Calculated properties

MgScNiCu (F-43m), (110) surface, 6.6 Å film
functional: HSE
remark: doubtful: it includes the strain energy of another functional's geometry
specific surface energy: 1.28 J m⁻²